Mg$_{9}$In$_{2}$Al (space group #123), neutral interstitial aluminum (Al$_\text{i}$), 48-atom cell, from the pure elements; optB86b-vdW (remark: doubtful: it includes the strain energy of another functional's geometry); E$_{f}$ 1.44 eV
Cd7Se6Te (space group R3m), neutral Cd vacancy (site 7 of 7), 42-atom cell, from the pure elements; LDA; E$_{f}$ 3.15 eV
SrZr2Pt2 (space group I4/mmm), neutral Sr vacancy, 25-atom cell, from the pure elements; MACE-MPA-0 (machine-learned potential); E$_{f}$ 2.40 eV
Nb$_{4}$AuSiC$_{2}$ (space group #187), neutral vacancy on the silicon sublattice (V$_\text{Si}$), 32-atom cell, from the pure elements; AM05 (remark: doubtful: it includes the strain energy of another functional's geometry); E$_{f}$ 2.16 eV
Ti$_{6}$TaAlC$_{4}$ (space group #187), neutral vacancy on the titanium sublattice (V$_\text{Ti}$) (site 3 of 3), 48-atom cell, from the pure elements; PBEsol; E$_{f}$ 8.02 eV
Au$_{2}$CuSn$_{3}$ (space group #149), neutral vacancy on the copper sublattice (V$_\text{Cu}$), 36-atom cell, from the pure elements; r²SCAN; E$_{f}$ 0.21 eV
TaMn2Si (space group Fm-3m), neutral Si vacancy, 32-atom cell, from the pure elements; r²SCAN; E$_{f}$ 4.42 eV
MgCrP2O7 (space group C2), neutral O vacancy (site 4 of 4), 33-atom cell, from the pure elements; HSE06; E$_{f}$ 4.45 eV
Ga$_{2}$Te$_{2}$BrI (space group #8), neutral iodine antisite on the bromine site (I$_\text{Br}$), 36-atom cell, from the pure elements; BLYP+D3(BJ) (remark: doubtful: it includes the strain energy of another functional's geometry); E$_{f}$ 0.14 eV
Ge$_{4}$Si$_{7}$C (space group #146), neutral vacancy on the silicon sublattice (V$_\text{Si}$) (site 2 of 5), 24-atom cell, from the pure elements; LDA (remark: doubtful: it includes the strain energy of another functional's geometry); E$_{f}$ 2.45 eV
MnPdO$_{4}$ (space group #14), neutral vacancy on the oxygen sublattice (V$_\text{O}$) (next to 2 Mn and 1 Pd), 36-atom cell, from the pure elements; r²SCAN; E$_{f}$ 2.19 eV
ordered PbS$_{0.5}$Se$_{0.5}$ (space group #123), neutral vacancy on the selenium sublattice (V$_\text{Se}$), 32-atom cell, from the pure elements; SCAN (remark: doubtful: it includes the strain energy of another functional's geometry); E$_{f}$ 2.32 eV
Mg$_{3}$YZn$_{3}$ (space group #176), neutral magnesium antisite on the yttrium site (Mg$_\text{Y}$), 28-atom cell, from the pure elements; r²SCAN; E$_{f}$ 1.09 eV
HfZrCTe (space group #186), neutral tellurium antisite on the hafnium site (Te$_\text{Hf}$), 32-atom cell, from the pure elements; MS-PBEl (remark: doubtful: it includes the strain energy of another functional's geometry); E$_{f}$ 5.32 eV
PdAu$_{3}$Cu$_{2}$In$_{3}$ (space group #189), neutral vacancy on the copper sublattice (V$_\text{Cu}$), 27-atom cell, from the pure elements; WC (remark: doubtful: it includes the strain energy of another functional's geometry); E$_{f}$ 0.14 eV
MgSc$_{2}$GeO$_{6}$ (space group #146), neutral magnesium antisite on the scandium site (Mg$_\text{Sc}$) (site 1 of 2), 40-atom cell, from the pure elements; WC (remark: doubtful: it includes the strain energy of another functional's geometry); E$_{f}$ 4.76 eV
CdAl$_{4}$P$_{4}$Se (space group #160), neutral vacancy on the aluminum sublattice (V$_\text{Al}$) (site 4 of 4), 40-atom cell, from the pure elements; WC (remark: doubtful: it includes the strain energy of another functional's geometry); E$_{f}$ 5.01 eV
Ti$_{5}$NbC$_{2}$N$_{4}$ (space group #156), neutral vacancy on the nitrogen sublattice (V$_\text{N}$) (site 1 of 4), 48-atom cell, from the pure elements; PET-OMAD-S (machine-learned potential); E$_{f}$ 2.26 eV
NaAlPb$_{2}$O$_{6}$ (space group #146), neutral aluminum antisite on the lead site (Al$_\text{Pb}$) (site 2 of 2), 40-atom cell, from the pure elements; r²SCAN; E$_{f}$ -2.77 eV
Sc$_{5}$SbTe$_{5}$ (space group #2), neutral vacancy on the tellurium sublattice (V$_\text{Te}$) (site 1 of 3), 33-atom cell, from the pure elements; PET-OMat-S (machine-learned potential); E$_{f}$ 2.97 eV
In$_{3}$Ga$_{3}$P$_{4}$As$_{2}$ (space group #25), neutral vacancy on the indium sublattice (V$_\text{In}$) (next to 4 P), 24-atom cell, from the pure elements; PBEsol (remark: doubtful); E$_{f}$ 4.15 eV
Pd$_{2}$Au$_{5}$Zn (space group #55), neutral vacancy on the zinc sublattice (V$_\text{Zn}$), 32-atom cell, from the pure elements; MACE-MPA-0 (machine-learned potential); E$_{f}$ 1.55 eV
CaMg$_{4}$Ir (space group #51), neutral calcium antisite on the iridium site (Ca$_\text{Ir}$), 24-atom cell, from the pure elements; PET-OMat-S (machine-learned potential); E$_{f}$ 2.93 eV
Hf$_{5}$AlSn$_{2}$ (space group #15), neutral vacancy on the tin sublattice (V$_\text{Sn}$), 32-atom cell, from the pure elements; PBEsol; E$_{f}$ 3.62 eV